Computed values

Crystal & Space group & System & Theory & Result \\
\hline
Rh$_2$Co$_4$Ni & Imm2 & under biaxial strain of -0.8% in the (100) plane & GGA-PBE & longest distance from Ni to its first shell of neighbours 2.754 Å; strain normal to the (100) plane 0.583 % \\
Cu$_2$AlGaO$_4$ & P312 & - & GGA-PBEsol & formation energy -1.78 eV/atom \\